DFT results

We ran ωB97M-V//ωB97X-D3(BJ) on the product complex of the gas-phase ligand exchange Ta((CH3)3CN)(N(CH3)2)3 + AlH(CH3)2 → TaH((CH3)3CN)(N(CH3)2)2 + Al(N(CH3)2)(CH3)2 (S = 0) (remark: not checked against measurements) and found that its H_rel (298 K, separated reactants as zero) is -193.0 kJ/mol. We ran PW6B95-D3(BJ)//ωB97X-D3(BJ) on the reactant complex of the gas-phase reaction Ta(N(CH3)2)5 + SiH3OH → Ta(N(CH3)2)4(OSiH3) + HN(CH3)2 (singlet; second reactant: a molecular model of a lone silanol, in its smallest model; surface modeled: silica) (remark: not checked against measurements) and found that its H_rel (298 K, separated reactants as zero) is -29.9 kJ/mol.